Q: What does transition-state theory on r²SCAN+rVV10 with PBEsol's prefactor give for a lone molybdenum adatom on a pseudomorphic Co monolayer film on Cu(100) (remark: not checked against measurements; the adatom is metastable, as it's lower once it enters or rearranges the surface; the added element's arrangement is assumed; the prefactor is assumed, and may be tenfold off)?
A: The exchange frequency per pathway with a surface atom at 25 °C is 0.0011 s⁻¹, the exchange frequency per pathway with a surface atom at 100 °C is 1.3 s⁻¹, the exchange frequency per pathway with a surface atom at 250 °C is 3900 s⁻¹ and the exchange frequency per pathway with a surface atom at 400 °C is 340000 s⁻¹.

Task: estimate the transition-state theory on PBEsol with r²SCAN+rVV10's prefactor result for an isolated Ru adatom on W(110) whose top layer contains Pd at a fraction of 1/4 (remark: not checked against measurements; the added element's arrangement is assumed; the prefactor is assumed, and may be tenfold off).
Answer: exchange frequency per pathway with a surface atom at 25 °C 3.4e-16 s⁻¹, exchange frequency per pathway with a surface atom at 100 °C 1.3e-10 s⁻¹, exchange frequency per pathway with a surface atom at 250 °C 0.00031 s⁻¹ and exchange frequency per pathway with a surface atom at 400 °C 1.1 s⁻¹

Task: estimate the transition-state theory on r²SCAN+rVV10 with PBEsol's prefactor result for an isolated Ru adatom on Ta(110) whose top layer contains Cr at a fraction of 1/4 (remark: not checked against measurements; the program warned about an electronic state; the added element's arrangement is assumed; the prefactor is assumed, and may be tenfold off).
Answer: exchange frequency per pathway with a surface atom at 25 °C 1.2e-08 s⁻¹, exchange frequency per pathway with a surface atom at 100 °C 0.00014 s⁻¹, exchange frequency per pathway with a surface atom at 250 °C 5.9 s⁻¹ and exchange frequency per pathway with a surface atom at 400 °C 2200 s⁻¹

Task: estimate the transition-state theory on RPBE with r²SCAN+rVV10's prefactor result for a single Ru adatom on Mo(110) with Pb in a quarter of its top layer (remark: not checked against measurements; the adatom is metastable, as it's lower once it enters or rearranges the surface; the added element's arrangement is assumed; the prefactor is assumed, and may be tenfold off).
Answer: exchange frequency per pathway with a surface atom at 25 °C 6300 s⁻¹, exchange frequency per pathway with a surface atom at 100 °C 290000 s⁻¹, exchange frequency per pathway with a surface atom at 250 °C 2.3e+07 s⁻¹ and exchange frequency per pathway with a surface atom at 400 °C 2.6e+08 s⁻¹